First-principles data

r²SCAN+rVV10 predicts that rutile TiO2 with 1 Sc for Ti and 1 V for Ti in 16 formula units (lowest arrangement found, stress-free, space group Cm, the ideal rutile cell's axes a ≤ b) (remark: this method missed its lab check; the cell is polar, so this may be a frozen ferroelectric's response; undoped rutile TiO2 comes out much too soft) has an a-axis soft-mode frequency of 57 cm⁻¹, a frequency of the b-polarised soft phonon of 57 cm⁻¹, a soft-mode wavenumber along c of 76 cm⁻¹, a fractional soft-mode contribution to ε_ion along a of 0.33, a fraction of the b-axis ionic permittivity due to the soft mode of 0.33 and a soft-mode fraction of the ionic dielectric tensor component ε_ion,cc of 0.22. r²SCAN+rVV10 gives a rutile-type TiO2–SnO2 superlattice with (101) interfaces (alternating 1 and 3 cation planes, zero stress, space group Pc, ideal rutile axes) (remark: this method missed its lab check; undoped rutile TiO2 comes out much too soft) an a-axis soft-mode frequency of 229 cm⁻¹, a frequency of the b-polarised soft phonon of 95 cm⁻¹, a soft-mode wavenumber along c of 402 cm⁻¹, a fractional soft-mode contribution to ε_ion along a of 0.25, a fraction of the b-axis ionic permittivity due to the soft mode of 0.41 and a soft-mode fraction of the ionic dielectric tensor component ε_ion,cc of 0.21.